First-principles data

crystal	symmetry	system	method	remark	result
YBi2Cu2O4Se2	I4/mmm, #139	cell and coordinates from the r²SCAN meta-GGA	HSE06 + Boltzmann transport with a constant mean free path	the same calculation in r2SCAN missed its lab check; so anisotropic that a polycrystal's value can lie far from the mean; numerically unsure, as it hardly conducts in one direction	ordinary RH at 295 K (H ∥ a, low-field limit, negative if electron-like) -0.898 ×10⁻¹⁰ m³/C; ordinary Hall coefficient R0 in the low-field limit (T = 295 K, H ∥ c, negative for electrons) 9.92 ×10⁻¹⁰ m³/C; orientation-averaged normal Hall coefficient at 295 K (low field, negative for n-type conduction) 2.71 ×10⁻¹⁰ m³/C
Cu2ZrIn	Fm-3m, #225	-	PBEsol + Boltzmann transport with electron-phonon scattering	the same calculation in r2SCAN missed its lab check on Hall coefficients for a constant mean free path	normal Hall coefficient at 295 K (low field, negative for n-type conduction) -2.43 ×10⁻¹⁰ m³/C; phonon-limited μH(295 K) 16 cm2/V·s
LaAl4	I4/mmm, #139	cell and coordinates from the r²SCAN meta-GGA	LAK + Boltzmann transport with a constant relaxation time	the same calculation in r2SCAN missed its lab check on Hall coefficients for a constant mean free path	ordinary RH at 295 K (H ∥ a, low-field limit, negative if electron-like) 3.55 ×10⁻¹⁰ m³/C; ordinary Hall coefficient R0 in the low-field limit (T = 295 K, H ∥ c, negative for electrons) 6.43 ×10⁻¹⁰ m³/C; orientation-averaged normal Hall coefficient at 295 K (low field, negative for n-type conduction) 4.51 ×10⁻¹⁰ m³/C
Nb5Ge3B	P63/mcm, #193	cell and coordinates from the r²SCAN meta-GGA	r²SCAN with spin–orbit coupling + Boltzmann transport with a constant relaxation time	the same calculation in r2SCAN missed its lab check on Hall coefficients for a constant mean free path; a component's sign depends on the scattering that is assumed	ordinary RH at 295 K (H ∥ a, low-field limit, negative if electron-like) -5.66 ×10⁻¹⁰ m³/C; ordinary Hall coefficient R0 in the low-field limit (T = 295 K, H ∥ c, negative for electrons) -0.710 ×10⁻¹⁰ m³/C; orientation-averaged normal Hall coefficient at 295 K (low field, negative for n-type conduction) -4.01 ×10⁻¹⁰ m³/C